PdPtAgAl (I4/mmm) by SevenNet-0 (machine-learned potential) -> bulk elastic modulus 161 GPa
Pt10SnGe (P-1) by GGA-PBEsol -> bulk elastic modulus 244 GPa
HfSnO4 (P2/c) by r2SCAN meta-GGA -> bulk elastic modulus 182 GPa
Pt2CuB (Imma) by PET-MAD-S 1.6 (machine-learned potential) -> bulk elastic modulus 167 GPa
Ra2ScBiO6 (Fm-3m) by r2SCAN meta-GGA -> bulk elastic modulus 133 GPa
Hg3GeO4 (P1) by SevenNet-l3i5+D3(BJ) (machine-learned potential) -> bulk elastic modulus 38 GPa
HfMnRuRh (F-43m) by PET-OMat-S (machine-learned potential) -> bulk elastic modulus 173 GPa
Hf2TiRu3Fe3Si3 (Imm2) by SevenNet-0 (machine-learned potential) -> bulk elastic modulus 202 GPa
RaAg2Cl6 (Immm) by PET-MAD-S 1.6 (machine-learned potential) -> bulk elastic modulus 34 GPa
Ti2TaPb (P4/mmm) by PET-OMAD-S (machine-learned potential) -> bulk elastic modulus 111 GPa
SrLi2Al3 (P6/mmm) by SG4 -> bulk elastic modulus 44 GPa
TiSeHI (R3m) by DFT-LDA -> bulk elastic modulus 49 GPa
Ti6MoW3Al2 (I4mm) by GGA-PBEsol -> bulk elastic modulus 162 GPa
MgLaNO (Pmc21) by GGA-PBEsol -> bulk elastic modulus 85 GPa
VMo (Fd-3m) by GGA-PBEsol -> bulk elastic modulus 241 GPa
Zr6Al3CN2 (C2/m) by GGA-PBEsol -> bulk elastic modulus 140 GPa